Q: What does r²SCAN give for Ra2YIrO6 (Fm-3m, cubic)?
A: The ΔEf is -2.56 eV/atom.

Task: estimate the r2SCAN+rVV10 result for the 151Eu Mössbauer spectrum of BaEuZnTe3 (Cmcm, orthorhombic).
Answer: Eu IS vs. EuF3 -11.8 mm/s, Mössbauer quadrupole coupling of europium -1.19 mm/s, electric field gradient Vzz at Eu -0.94 ×10²¹ V/m² and asymmetry parameter η of the Eu EFG tensor 0.89

Task: estimate the r²SCAN result for Pt6Cu5Al (Cmmm, orthorhombic).
Answer: 5d orbital population per Pt atom (occupied states) 9.1, EF-referenced center of mass of the occupied Pt 5d partial DOS -3.17 eV, 3d orbital population per Cu atom (occupied states) 9.7, EF-referenced center of mass of the occupied Cu 3d partial DOS -2.37 eV, 3p orbital population per Al atom (occupied states) 2.2 and EF-referenced center of mass of the occupied Al 3p partial DOS -4.75 eV

Task: estimate the r²SCAN result for silver thioantimonite (Ag3SbS3) (P2_1/c, monoclinic).
Answer: nearest-neighbour Ag–S distance 2.43 Å and nearest-neighbour Sb–S distance 2.45 Å

Task: estimate the r²SCAN result for Zr4Ir7Ga6 (Im-3m, cubic).
Answer: imaginary dielectric function ε2 (interband only) at 3 eV 22 and imaginary dielectric function ε2 (interband only) at 5 eV 11

Task: estimate the r2SCAN+rVV10 result for MgSe2 (P6_3/mmc, hexagonal).
Answer: ab-plane hole mass 0.87 m₀ and hole effective mass along [001] 0.55 m₀

Q: What does GW (G₀W₀@r2SCAN) give for ilmenite-type ZnGeO3 (R-3)?
A: The calculated minimum direct energy gap is 5.19 eV, the Z(VBM) is 0.79, the quasiparticle renormalization factor Z at the CBM is 0.84, the calculated SOC-corrected band gap is 4.97 eV and the calculated smallest same-k valence-to-conduction gap with SOC is 5.19 eV.

Task: estimate the r²SCAN result for Pd5Cu2Ag5 (C2/m, monoclinic).
Answer: imaginary dielectric function ε2 (interband only) at 3 eV 9.6 and imaginary dielectric function ε2 (interband only) at 5 eV 4.7

Task: estimate the r2SCAN+rVV10 result for Cs2RbUBr8 (P2/m, monoclinic).
Answer: E_hull 100 meV per atom, cohesion energy 3.37 eV/atom, calculated density 4.04 g cm⁻³ and formation energy per atom including spin-orbit coupling -1.688 eV/atom

Task: estimate the HSE06 result for thortveitite-type chromium(II) diphosphate.
Answer: calculated minimum direct energy gap 4.24 eV

Task: estimate the r2SCAN + spin-orbit coupling result for AcRhTeO6 (P312).
Answer: valence-band spin-splitting energy 190 meV and spin splitting of the conduction band 74 meV

Q: What does r²SCAN give for MnPd6Sb (P4/mmm)?
A: The net magnetization is 0.00 μB/atom.

Q: What does r2SCAN+rVV10 give for C9H13NO5 (P-1, triclinic)?
A: The 2p orbital population per N atom (occupied states) is 2.5 and the mean energy of the filled nitrogen 2p states measured from the valence band edge is -5.31 eV.

Q: What does r²SCAN give for BiAuO2 (C2/m)?
A: The electron effective mass mn* (density of states) is 0.34 m₀, the Nc at 300 K is 5e+18 cm^-3, the energy separation to the next conduction band is 1.34 eV, the hole effective mass mh* is 2.0 m₀, the density of states effective mass of holes is 7.4 m₀ and the effective density of states in the valence band at 300 K is 5e+20 cm^-3.

Q: What does r2SCAN+rVV10 give for niobium triselenide (NbSe3) (P2_1/m, monoclinic)?
A: The electronic density of states at the Fermi level N(EF) is 0.17 per eV per atom.

Task: estimate the r²SCAN result for Pd2AlBi (P4/mmm, tetragonal).
Answer: electronic density of states at the Fermi level N(EF) 0.37 per eV per atom

Task: estimate the r²SCAN result for Ca3IrGa3Ge2 (P-62m).
Answer: 5d orbital population per Ir atom (occupied states) 8.3, EF-referenced center of mass of the occupied Ir 5d partial DOS -2.16 eV, 4s orbital population per Ga atom (occupied states) 1.2, EF-referenced center of mass of the occupied Ga 4s partial DOS -6.40 eV, 4p orbital population per Ga atom (occupied states) 2.3 and EF-referenced center of mass of the occupied Ga 4p partial DOS -3.19 eV

Q: What does r²SCAN give for VGaAl (I4/mmm, tetragonal)?
A: The absorption cross section per unit volume of a small sphere in water from 400 to 700 nm is 9.9 μm²/μm³ and the absorption cross section per unit volume of a small sphere in water from 700 to 1350 nm is 5.8 μm²/μm³.

Q: What does r²SCAN give for HfCuAu4 (C2/m)?
A: The shortest Au–Au distance is 2.82 Å, the nearest-neighbour Hf–Au distance is 2.82 Å and the nearest-neighbour Cu–Au distance is 2.83 Å.

Q: What does r2SCAN+rVV10 give for Sn2Te5 (C2/m)?
A: The density of states effective mass of holes is 0.24 m₀, the effective density of states in the valence band at 300 K is 2.9e+18 cm^-3 and the splitting of the top two valence bands is 0.67 eV.

Q: What does r²SCAN give for ZrCrFe (C2/m, monoclinic)?
A: The electronic density of states at the Fermi level N(EF) is 0.69 per eV per atom.

Task: estimate the r²SCAN result for CaIrAl4Si2 (P4/mmm, tetragonal).
Answer: atomic volume 17.9 Å3/atom

Q: What does r2SCAN+U give for titanium(IV) sulfite (Ti(SO3)2) (P2_1/c, monoclinic)?
A: The average QTAIM charge of Ti is 2.46 e, the average QTAIM charge of S is 2.70 e and the average QTAIM charge of O is -1.31 e.

Task: estimate the r²SCAN result for Co2Ni2Pt3 (C2/m, monoclinic).
Answer: shortest Co–Co distance 2.39 Å, nearest-neighbour Co–Ni distance 2.40 Å, nearest-neighbour Co–Pt distance 2.60 Å and nearest-neighbour Ni–Pt distance 2.61 Å